{"formula": "missing oxygen atom in the amorphous InGaZnO₄ network", "case": "Δμ = 0 relative to ½O₂, EF = CBM, sample 4 with 168 atoms", "xc": "HSE06 (relaxed in HSE06)", "remark": "a learned potential made the glass; not checked against measurements", "defect formation energy at the lowest-energy site, q = +2 [eV]": 2.33, "defect formation energy at the lowest-energy site, q = 0 [eV]": 2.74}